Calculated properties

Crystal; Symmetry; Case; Functional; Remark; O 1s XPS chemical shift vs. the equivalent site in the defect-free crystal [eV]; ΔE_B(O 1s) relative to the perfect-crystal O site average [eV]; Initial-state O 1s binding-energy shift with respect to the corresponding site in the pristine crystal [eV]; ΔE_B(O 1s) due to final-state effects (vs. the same site in the pristine host) [eV]
InGaZnO4; P2/m; Hf on In's site next to Zn on Ga's site, Ga and Zn ordered in rows, charge 0, on the In site with 6 O at 2.17 to 2.23 Å, atom: O with 3 Zn at 1.96 to 2.00 Å and 1 Hf at 2.22 Å, 2.0 Å from the defect; r2SCAN ΔSCF; such values missed their lab check; -0.46; -0.39; -0.39; -0.07